wadsleyite (Mg2SiO4) (space group No. 74), +3.6% biaxial strain in the (001) plane | HSE06+BSE | refractive index at λ = 589 nm from the Bethe–Salpeter equation: 1.751 [expt.: unstrained Mg2SiO4 (β, Imma): refractive index 1.702 (polycrystal, at 589 nm, mean index, very fine-grained pseudo-isotropic sample)]
polar orthorhombic ZrO2, +1.5% shear strain between [010] and [100] | HSE06+BSE | refractive index at λ = 589 nm from the Bethe–Salpeter equation: 2.341 [expt.: unstrained ZrO2 (cubic, Fm-3m): refractive index 2.18 (single crystal, at 589 nm, synthetic gem cubic zirconia)]
MgZrO3 (space group No. 167) | HSE06+BSE | refractive index at λ = 589 nm from the Bethe–Salpeter equation: 2.085
Cs2Ag2HfS4 (space group C222) | G0W0+BSE | refractive index at λ = 589 nm from the Bethe–Salpeter equation: 2.235
KBiHf2O6 (space group No. 146) | HSE06+BSE | refractive index at λ = 589 nm from the Bethe–Salpeter equation: 2.230
ordered Ba0.25Ca0.75O (space group No. 65) | HSE06+BSE | refractive index at λ = 589 nm from the Bethe–Salpeter equation: 2.015
KYHfTiO6 (space group F-43m) | G0W0+BSE | refractive index at λ = 589 nm from the Bethe–Salpeter equation: 2.244
ordered Cd0.25Zn0.75S0.75Se0.25 (space group No. 8), on the lattice of MgZn3S3Se | G0W0+BSE | refractive index at λ = 589 nm from the Bethe–Salpeter equation: 2.541
SrAl2S4 (space group No. 97), on the lattice of BaAl2S4 | HSE06+BSE | refractive index at λ = 589 nm from the Bethe–Salpeter equation: 2.242
InAlO3 (space group No. 161), -2% biaxial strain in the (10-10) plane | G0W0+BSE | refractive index at λ = 589 nm from the Bethe–Salpeter equation: 1.942
CdF2 (space group No. 62), +3% biaxial strain in the (010) plane | HSE06+BSE | refractive index at λ = 589 nm from the Bethe–Salpeter equation: 1.727 [expt.: unstrained CdF2 (Fm-3m): refractive index 1.56 (at 589 nm, 298 K)]
Li2AlGaSSe3 (space group P1) | HSE06+BSE | refractive index at λ = 589 nm from the Bethe–Salpeter equation: 2.523
KTlCdHfS4 (space group No. 23) | HSE06+BSE | refractive index at λ = 589 nm from the Bethe–Salpeter equation: 2.703
ordered Ge1.5Si1.5N4 (space group No. 146) | G0W0+BSE | refractive index at λ = 589 nm from the Bethe–Salpeter equation: 2.247